First-principles data

We ran PBE0-D3(BJ)//ωB97X-D3(BJ) on H atom elimination from IrH(PF3)3 upon gas-phase electron capture to leave the Ir(PF3)3⁻ anion (remark: not checked against measurements) and found that its 0 K thermochemical threshold energy is 0.17 eV.

When gaseous Ba(iPr-amd)2 (iPr-amd: N,N'-diisopropylacetamidinato) is calculated with PBE0-D3(BJ), the magnitude of the dipole moment is 2.13 D, the E(HOMO) is -5.10 eV, the calculated HOMO–LUMO gap is 4.42 eV, the ZPE correction to the electronic energy is 1276.1 kJ mol⁻¹, the S°(298 K) is 751 J/(mol K) and the ω of the strongest IR band (harmonic) is 1565 cm-1.

We ran PBEsol on rutile-phase TiO2 with 1 magnesium substituted for titanium and 1 interstitial magnesium for every 8 formula units (lowest-energy configuration found, relaxed to zero stress, space group P1, ideal rutile axes with a ≤ b, single domain at 0 K and constant strain) (remark: the same calculation in r2SCAN+rVV10 missed its lab check; undoped rutile TiO2 comes out much too soft) and found that its secant permittivity along c between ±1 MV/cm is 54.0, its P(1 MV/cm) − P(0) along c in the stiffer sense is 4.56 μC cm⁻², its energy-storage density W at E = 1 MV/cm (E ∥ c, stiffer polarity) is 2.23 J/cm³, its ΔP_c at 1 MV/cm (E ∥ c, softer sense) is 4.82 μC cm⁻² and its U_stored (E = 1 MV/cm, E ∥ c, softer polarity) is 2.41 J/cm³.

We ran PBE0-D3(BJ) on r2SCAN+rVV10 geometries on the reaction Si-O + HF → Si-F + H-O of one molecule with one Si-O bond in amorphous Hf2Si2O5N2 (lowest found in a search over such bonds) (remark: barely checked against measurements; a learned potential made the glass; probably about 0.2 eV too low, to judge by coupled cluster on molecules; the search is unsure in glasses with a metal; the molecule may have easier ways to react; the attacked bond doesn't fully break) and found that its E_TS (vs. free gas + empty glass) is -0.34 eV.